We ran RPBE//rev-vdW-DF2 on O2 coadsorbed with EtCp on Ru(10-15) (EtCp preadsorbed at 1.8 nm⁻²) (cell cross-section 1.69 nm^2) (remark: the same calculation in rev-vdW-DF2 missed its lab check on clean surfaces; an adsorbed state may be short-lived; it may split as it lands; the clean surface's cell may differ in width) and found that its change in adsorption energy from the clean surface (positive if weaker) is 0.84 eV. When C2H5 adsorbed on Ir(111) precovered with 1.9 hfac per nm² (1.61 nm² cell, hfac: hexafluoroacetylacetonate) is calculated with r2SCAN+rVV10//rev-vdW-DF2 (remark: the same calculation in rev-vdW-DF2 missed its lab check on clean surfaces; the clean surface's cell may differ in width), the change in adsorption energy from the clean surface (positive if weaker) is 0.01 eV. When MoO2Br2 adsorbed on Mo(110) precovered with 3.6 C2H5 per nm² (1.12 nm² cell) is calculated with optB88-vdW//rev-vdW-DF2 (remark: the same calculation in rev-vdW-DF2 missed its lab check on clean surfaces; the layer rearranges into a higher form than its reference, and a lower one may exist; it may split as it lands), the change in adsorption energy from the clean surface (positive if weaker) is 0.48 eV. When AlCl3 on NiAl(110) with mixed Al/Ni termination and an iPr-amd precoverage of 1.2 per nm² (1.64 nm² cell, iPr-amd: N,N'-diisopropylacetamidinate) is calculated with r2SCAN+rVV10//rev-vdW-DF2 (remark: the same calculation in rev-vdW-DF2 missed its lab check on clean surfaces; the clean surface's cell may differ in width), the change in adsorption energy from the clean surface (positive if weaker) is -0.07 eV. When Cu(acac)2 adsorbed on Al-terminated θ-CuAl2(001) precovered with 5.5 CH3 per nm² (1.83 nm² cell, acac: acetylacetonate) is calculated with r2SCAN+rVV10//rev-vdW-DF2 (remark: the same calculation in rev-vdW-DF2 missed its lab check on clean surfaces; a bond is so stretched that an adsorbate may be little more than its pieces; the layer rearranges into a higher form than its reference, and a lower one may exist; an adsorbed state may be short-lived; the surface itself rearranges; it may split as it lands; the clean surface was searched harder than the layer), the change in adsorption energy from the clean surface (positive if weaker) is 1.02 eV. We ran r2SCAN+rVV10//rev-vdW-DF2 on AlH3(N(CH3)3) adsorbed on Al/Rh-terminated RhAl(110) precovered with 3.0 CH2CHCH2 per nm² (1.01 nm² cell) (remark: the same calculation in rev-vdW-DF2 missed its lab check on clean surfaces; it may split as it lands) and found that its change in adsorption energy from the clean surface (positive if weaker) is 0.86 eV. When Al(CH3)2Cl on Al/Co-terminated CoAl(110) with 6.6 preadsorbed Cl atoms/nm² (cell cross-section 0.91 nm^2) is calculated with RPBE//rev-vdW-DF2 (remark: the same calculation in rev-vdW-DF2 missed its lab check on clean surfaces; an adsorbed state may be short-lived; it may split as it lands; it binds differently on the clean surface), the change in adsorption energy from the clean surface (positive if weaker) is 1.74 eV. We ran optB88-vdW//rev-vdW-DF2 on SiH2Cl on the Si-terminated CoSi2(111) surface with a precoverage of 3.4 EtCp per nm² (cell cross-section 1.49 nm^2) (remark: the same calculation in rev-vdW-DF2 missed its lab check on clean surfaces; the layer has a lower arrangement that the search missed; the clean surface's cell may differ in width) and found that its change in adsorption energy from the clean surface (positive if weaker) is 0.68 eV. When OH adsorbed on Rh(111) precovered with 1.9 (MeCp) per nm² (1.57 nm² cell) is calculated with optB88-vdW//rev-vdW-DF2 (remark: the same calculation in rev-vdW-DF2 missed its lab check on clean surfaces; the clean surface's cell may differ in width), the change in adsorption energy from the clean surface (positive if weaker) is -0.03 eV. We ran RPBE//rev-vdW-DF2 on atomic I adsorbed on Co/Si-terminated CoSi(100) precovered with 0.6 iPr-dad per nm² (1.56 nm² cell, iPr-dad: 1,4-diisopropyl-1,4-diazabutadiene) (remark: the same calculation in rev-vdW-DF2 missed its lab check on clean surfaces; the clean surface's cell may differ in width) and found that its change in adsorption energy from the clean surface (positive if weaker) is -0.03 eV. We ran rev-vdW-DF2 on WOF4 on the Si-terminated (112) surface of tetragonal WSi2 bearing 4.8 CH3 species per nm² (cell cross-section 1.24 nm^2) (remark: this method missed its lab check on clean surfaces; it binds differently on the clean surface) and found that its change in adsorption energy from the clean surface (positive if weaker) is 0.20 eV. When H2 adsorbed on silicon-terminated RhSi(011) with the MnP structure (lattice axes b < a < c) and a precoverage of 8.8 Cl per nm² (cell cross-section 1.58 nm^2) is calculated with rev-vdW-DF2 (remark: this method missed its lab check on clean surfaces; it binds differently on the clean surface), the change in adsorption energy from the clean surface (positive if weaker) is -0.09 eV. We ran r2SCAN+rVV10//rev-vdW-DF2 on AlH(CH3)2 adsorbed on Cl-precovered (10.0 nm⁻²) Al-terminated Al3Ti(110) (cell cross-section 1.4 nm^2) (remark: the same calculation in rev-vdW-DF2 missed its lab check on clean surfaces; the surface itself rearranges; an adsorbed state may be short-lived; the layer has a lower arrangement that the search missed; may include a further rebuilding of the surface; it binds differently on the clean surface) and found that its change in adsorption energy from the clean surface (positive if weaker) is 0.28 eV. When SiH3SiH2 adsorbed on I-precovered (5.9 nm⁻²) Si-terminated Mo3Si(110) (cell cross-section 1.35 nm^2) is calculated with RPBE//rev-vdW-DF2 (remark: the same calculation in rev-vdW-DF2 missed its lab check on clean surfaces; an adsorbate has partly split), the change in adsorption energy from the clean surface (positive if weaker) is 2.12 eV. We ran rev-vdW-DF2 on Ti(N(CH3)2)4 adsorbed on Si-terminated C54-TiSi2(111) precovered with 13.2 H per nm² (1.82 nm² cell) (remark: this method missed its lab check on clean surfaces; the surface itself rearranges; the layer rearranges into a lower form than its reference; the layer has a lower arrangement that the search missed; the search may have missed a lower arrangement of the layer; may include a further rebuilding of the surface; the clean surface was searched harder than the layer) and found that its change in adsorption energy from the clean surface (positive if weaker) is 0.24 eV. When SiH3N(CH3)2/NbSi2(10-12) (Si termination, N(CH3)2 precoverage 3.9 nm⁻²) (cell cross-section 1.53 nm^2) is calculated with r2SCAN+rVV10//rev-vdW-DF2 (remark: the same calculation in rev-vdW-DF2 missed its lab check on clean surfaces; an adsorbed state may be short-lived; it may split as it lands; it binds differently on the clean surface), the change in adsorption energy from the clean surface (positive if weaker) is 1.42 eV. We ran optB88-vdW//rev-vdW-DF2 on SiH4 adsorbed on F-precovered (15.7 nm⁻²) Si-terminated TaSi2(10-12) (cell cross-section 1.53 nm^2) (remark: the same calculation in rev-vdW-DF2 missed its lab check on clean surfaces; the surface itself rearranges; the layer rearranges into a lower form than its reference; an adsorbed state may be short-lived; it may split as it lands; the layer has a lower arrangement that the search missed; the search may have missed a lower arrangement of the layer; may include a further rebuilding of the surface; the clean surface was searched harder than the layer; it binds differently on the clean surface) and found that its change in adsorption energy from the clean surface (positive if weaker) is 0.30 eV. When AlI3 adsorbed on F-precovered (15.1 nm⁻²) Al-terminated Al3Ta(110) (cell cross-section 1.4 nm^2) is calculated with optB88-vdW//rev-vdW-DF2 (remark: the same calculation in rev-vdW-DF2 missed its lab check on clean surfaces; the surface itself rearranges; the layer rearranges into a lower form than its reference; it may split as it lands; the layer has a lower arrangement that the search missed; the search may have missed a lower arrangement of the layer; may include a further rebuilding of the surface; it binds differently on the clean surface), the change in adsorption energy from the clean surface (positive if weaker) is 1.80 eV. When SiH3SiHSiH3 adsorbed on Ni-terminated δ-Ni2Si(100) (axes b < a < c) precovered with 5.7 CO per nm² (1.05 nm² cell) is calculated with rev-vdW-DF2 (remark: this method missed its lab check on clean surfaces; the layer rearranges into a higher form than its reference, and a lower one may exist; an adsorbate has partly split; a bond is so stretched that an adsorbate may be little more than its pieces; an adsorbed state may be short-lived), the change in adsorption energy from the clean surface (positive if weaker) is 2.18 eV. We ran optB88-vdW//rev-vdW-DF2 on Al(CH3)2 adsorbed on Al-terminated RuAl(100) precovered with 11.2 CO per nm² (1.07 nm² cell) (remark: the same calculation in rev-vdW-DF2 missed its lab check on clean surfaces; the layer rearranges into a higher form than its reference, and a lower one may exist; an adsorbed state may be short-lived; it binds differently on the clean surface) and found that its change in adsorption energy from the clean surface (positive if weaker) is 1.49 eV.